DFT results

formula & symmetry & theory & result \\
\hline
Ag2InAlTe4 & I-4 & r2SCAN+rVV10 & mean onsite force constant of the silver atoms 51 N/m; mean onsite force constant of the indium atoms 115 N/m; mean onsite force constant of the aluminum atoms 133 N/m; mean onsite force constant of the tellurium atoms 115 N/m \\
AgC$_{6}$F$_{5}$ & Cmcm & r2SCAN+rVV10 & mean onsite force constant of the silver atoms 109 N/m; mean onsite force constant of the carbon atoms 745 N/m; mean onsite force constant of the fluorine atoms 261 N/m \\
Ba$_{5}$Ru$_{2}$O$_{9}$Br$_{2}$ & P6$_{3}$/mmc & r2SCAN & mean onsite force constant of the barium atoms 91 N/m; mean onsite force constant of the ruthenium atoms 578 N/m; mean onsite force constant of the oxygen atoms 167 N/m; mean onsite force constant of the bromine atoms 31 N/m \\
CdZn$_{4}$Se$_{5}$ & R3m & r2SCAN & mean onsite force constant of the cadmium atoms 105 N/m; mean onsite force constant of the zinc atoms 93 N/m; mean onsite force constant of the selenium atoms 134 N/m \\
Ni$_{2}$V$_{2}$O$_{7}$ & P2$_{1}$/c & r2SCAN+U & mean onsite force constant of the nickel atoms 189 N/m; mean onsite force constant of the vanadium atoms 743 N/m; mean onsite force constant of the oxygen atoms 253 N/m \\
Ca2Cu2ZrS5 & C2/m & r2SCAN & mean onsite force constant of the calcium atoms 61 N/m; mean onsite force constant of the copper atoms 74 N/m; mean onsite force constant of the zirconium atoms 138 N/m; mean onsite force constant of the sulfur atoms 119 N/m \\
YbTaO$_{4}$ & P2/c & r2SCAN & mean onsite force constant of the ytterbium atoms 218 N/m; mean onsite force constant of the tantalum atoms 576 N/m; mean onsite force constant of the oxygen atoms 234 N/m \\
BiSeBr & Pnma & r2SCAN+rVV10 & mean onsite force constant of the bismuth atoms 101 N/m; mean onsite force constant of the selenium atoms 111 N/m; mean onsite force constant of the bromine atoms 37 N/m \\
ScTi2VO6 & P1 & r2SCAN+U & mean onsite force constant of the scandium atoms 261 N/m; mean onsite force constant of the titanium atoms 291 N/m; mean onsite force constant of the vanadium atoms 219 N/m; mean onsite force constant of the oxygen atoms 191 N/m \\
Ga4GeSb2Te & I-42m & r2SCAN+rVV10 & mean onsite force constant of the gallium atoms 127 N/m; mean onsite force constant of the germanium atoms 173 N/m; mean onsite force constant of the antimony atoms 158 N/m; mean onsite force constant of the tellurium atoms 108 N/m \\
Ca$_{3}$Ga$_{2}$Si$_{3}$O$_{12}$ & Ia-3d & r2SCAN & mean onsite force constant of the calcium atoms 164 N/m; mean onsite force constant of the gallium atoms 266 N/m; mean onsite force constant of the silicon atoms 686 N/m; mean onsite force constant of the oxygen atoms 286 N/m \\
Ba$_{3}$CaFe$_{2}$O$_{9}$ & P6$_{3}$/mmc & r2SCAN+U & mean onsite force constant of the barium atoms 85 N/m; mean onsite force constant of the calcium atoms 183 N/m; mean onsite force constant of the iron atoms 500 N/m; mean onsite force constant of the oxygen atoms 170 N/m \\
In2HfSe3 & P21/m & r2SCAN+rVV10 & mean onsite force constant of the indium atoms 30 N/m; mean onsite force constant of the hafnium atoms 142 N/m; mean onsite force constant of the selenium atoms 98 N/m \\
Cu$_{7}$Al & Fm-3m & r2SCAN & mean onsite force constant of the copper atoms 110 N/m; mean onsite force constant of the aluminum atoms 131 N/m \\
Hf2SnC MAX phase & P63/mmc & r2SCAN & mean onsite force constant of the hafnium atoms 237 N/m; mean onsite force constant of the tin atoms 110 N/m; mean onsite force constant of the carbon atoms 226 N/m \\
Sr$_{3}$ScCrO$_{6}$ & R-3c & r2SCAN+U & mean onsite force constant of the strontium atoms 131 N/m; mean onsite force constant of the scandium atoms 274 N/m; mean onsite force constant of the chromium atoms 385 N/m; mean onsite force constant of the oxygen atoms 161 N/m \\
HfRuIrAl & F-43m & r2SCAN & mean onsite force constant of the hafnium atoms 275 N/m; mean onsite force constant of the ruthenium atoms 230 N/m; mean onsite force constant of the iridium atoms 238 N/m; mean onsite force constant of the aluminum atoms 133 N/m \\
La$_{3}$AsO$_{3}$ & C2/m & r2SCAN & mean onsite force constant of the lanthanum atoms 162 N/m; mean onsite force constant of the arsenic atoms 68 N/m; mean onsite force constant of the oxygen atoms 114 N/m \\
SrCaAl$_{2}$Si$_{2}$N$_{6}$ & P1 & r2SCAN & mean onsite force constant of the strontium atoms 139 N/m; mean onsite force constant of the calcium atoms 108 N/m; mean onsite force constant of the aluminum atoms 363 N/m; mean onsite force constant of the silicon atoms 542 N/m; mean onsite force constant of the nitrogen atoms 335 N/m \\
Sc$_{4}$N$_{2}$S$_{3}$ & C2/m & r2SCAN & mean onsite force constant of the scandium atoms 194 N/m; mean onsite force constant of the nitrogen atoms 226 N/m; mean onsite force constant of the sulfur atoms 123 N/m \\
cubic antiperovskite Sr$_{3}$BiN & - & r2SCAN+rVV10 & mean onsite force constant of the strontium atoms 74 N/m; mean onsite force constant of the bismuth atoms 55 N/m; mean onsite force constant of the nitrogen atoms 91 N/m \\
Li$_{2}$MoO$_{3}$(TeO$_{3}$) & P2$_{1}$/c & r2SCAN & mean onsite force constant of the lithium atoms 53 N/m; mean onsite force constant of the molybdenum atoms 811 N/m; mean onsite force constant of the tellurium atoms 452 N/m; mean onsite force constant of the oxygen atoms 240 N/m \\
Ga$_{2}$Te$_{5}$ & I4/m & r2SCAN+rVV10 & mean onsite force constant of the gallium atoms 122 N/m; mean onsite force constant of the tellurium atoms 92 N/m \\
GaNbO$_{4}$ & C2/m & r2SCAN & mean onsite force constant of the gallium atoms 267 N/m; mean onsite force constant of the niobium atoms 597 N/m; mean onsite force constant of the oxygen atoms 247 N/m \\
Ba4Ti3O10 & Fmm2 & r2SCAN & mean onsite force constant of the barium atoms 128 N/m; mean onsite force constant of the titanium atoms 321 N/m; mean onsite force constant of the oxygen atoms 156 N/m \\
MgIn2O4 & Imma & r2SCAN & mean onsite force constant of the magnesium atoms 155 N/m; mean onsite force constant of the indium atoms 288 N/m; mean onsite force constant of the oxygen atoms 195 N/m \\
BaCrP2O7 & P-1 & r2SCAN+U & mean onsite force constant of the barium atoms 92 N/m; mean onsite force constant of the chromium atoms 211 N/m; mean onsite force constant of the phosphorus atoms 1011 N/m; mean onsite force constant of the oxygen atoms 350 N/m \\
La$_{3}$FeInS$_{7}$ & P6$_{3}$ & r2SCAN & mean onsite force constant of the lanthanum atoms 108 N/m; mean onsite force constant of the iron atoms 59 N/m; mean onsite force constant of the indium atoms 178 N/m; mean onsite force constant of the sulfur atoms 102 N/m \\
YbClF & P4/nmm & r2SCAN & mean onsite force constant of the ytterbium atoms 103 N/m; mean onsite force constant of the chlorine atoms 66 N/m; mean onsite force constant of the fluorine atoms 91 N/m \\
Mg2RuO4 & P4122 & r2SCAN & mean onsite force constant of the magnesium atoms 186 N/m; mean onsite force constant of the ruthenium atoms 510 N/m; mean onsite force constant of the oxygen atoms 219 N/m \\
Sn(AsO$_{4}$)F & Pnma & r2SCAN & mean onsite force constant of the tin atoms 464 N/m; mean onsite force constant of the arsenic atoms 804 N/m; mean onsite force constant of the oxygen atoms 296 N/m; mean onsite force constant of the fluorine atoms 126 N/m \\
CaBi$_{2}$Se$_{4}$ & R-3m & r2SCAN+rVV10 & mean onsite force constant of the calcium atoms 78 N/m; mean onsite force constant of the bismuth atoms 92 N/m; mean onsite force constant of the selenium atoms 77 N/m \\